| compound | symmetry | system | experimental value | method | remark | result |
|---|---|---|---|---|---|---|
| MoSe2 | - | sheet | - | RPBE | - | average two-dimensional elastic modulus E2D 98.26 N/m |
| lithium tantalum oxide LiTaO3 | P4/mbm | - | LiTaO3 (hexagonal, R3c): formation enthalpy = -1419.2 kJ/mol (298 K) | GGA-PBEsol | - | formation energy from the elements -2.70 eV atom⁻¹ |
| Pb2ZrNbO6 | P4/mmm | +3% uniaxial strain along [001], other dimensions held | - | GGA-PBEsol | - | density of states N(E) averaged over approximately EF ± 0.2 eV 0.338 states/eV per atom; E_strained − E_unstrained 11.08 meV/atom; uniaxial tensile stress (negative in compression) 8.431 GPa |
| copper niobium oxide CuNbO3 | C2/m | - | - | PBE+D2 | doubtful: it includes the strain energy of another functional's geometry | energy per atom referenced to the R-3c structure 61.41 meV/atom |
| Sn2Pb2SeSTe2 | Pm | +0.5% biaxial strain in the (001) plane | - | GGA-PBE | doubtful: the gap is so narrow that the bands may be inverted | hole effective mass mh* harmonically averaged over directions 0.109 m0 |
| Cd2ZnSe2Te | Immm | - | - | GGA-PBEsol | - | computed energy band gap 0.00 eV |
| AlCrO2Cl2 | Pmm2 | +3% uniaxial strain along [010], other dimensions held | - | SCAN | - | maximum local spin moment 2.735 μB |
| GeF2 | Pnma | - | - | LDA | - | computed energy band gap 3.98 eV |
| SnGeSi4N8 | Pm | - | - | GGA-PBE | - | computed minimum vertical band gap 3.160 eV |
| SrHCl | P6_3/mmc | - | - | GGA-PBE | - | Hill shear modulus 23.51 GPa; isotropic Young's modulus in the Voigt–Reuss–Hill (VRH) scheme 57.37 GPa; single-crystal elastic constant C11 73.76 GPa; single-crystal elastic constant C12 22.47 GPa; single-crystal elastic constant C13 18.75 GPa |
| Ti2CN | P4/mmm | - | - | SevenNet-0 (machine-learned potential) | - | cell volume per atom 9.9 Å3/atom |
| GaCa2SbO6 | P4/mmm | - | - | MACE-MPA-0 (machine-learned potential) | - | formation energy from the elements -2.28 eV atom⁻¹ |
| C36 Co2Nb | - | - | - | r²SCAN | - | density of states N(E) averaged over approximately EF ± 0.4 eV 1.387 states/eV per atom |
| Nb2Cu3Ag | R-3m | - | - | PET-OMat-S (machine-learned potential) | without LO-TO splitting | top zone-centre optical mode 323 cm-1 |
| hafnium niobium oxide Hf3NbO8 | Amm2 | +1.5% biaxial strain in the (001) plane | - | WC | - | E_strained − E_unstrained 8.782 meV/atom; avg. in-plane stress (+ = tension) 8.738 GPa |
| Ga4TeSe3 | P3m1 | - | - | PBE+D3 | - | cell volume per atom 26.8 Å3/atom |